crystal	symmetry	case	theory	remark	highest zone-center phonon frequency [cm⁻¹]
dolomite-type SrMgC2O6	-	under biaxial strain of -2% in the (0001) plane	DFT (r2SCAN)	without LO-TO splitting	1466
MoPd3Zn2	P4/mmm	-	MACE-MPA-0 (machine-learned potential)	without LO-TO splitting	194
AlAsSnSe	P3m1	-	PBEsol+D3(BJ)	doubtful: it relaxed to a cell whose proportions differ from the given one's by over 8%; without LO-TO splitting	363
CdAu2Sn	Fm-3m	-	vdW-DF-cx	without LO-TO splitting	110
Y2AgCu	P4/mmm	-	hybrid DFT (HSE06)	without LO-TO splitting	154
Mg2Pd3Zn	P4/mmm	-	hybrid DFT (HSE06)	without LO-TO splitting	293
ordered Sc0.75Al0.25N	I4/mmm	under 5 GPa pressure	DFT (r2SCAN)	without LO-TO splitting	629
Rb2ThAu2Se4	C2/m	-	DFT (r2SCAN)	without LO-TO splitting	183
Sn2Si3	Cm	on the lattice of Ge2Si3	PET-OMat-S (machine-learned potential)	without LO-TO splitting	574
CdLu2SiO6	R-3	-	hybrid DFT (HSE06)	without LO-TO splitting	744
PtNiGe2Si2	R-3m	-	MACE-MPA-0 (machine-learned potential)	without LO-TO splitting	263
TiPt2In	Fm-3m	-	DFT (r2SCAN)	without LO-TO splitting	183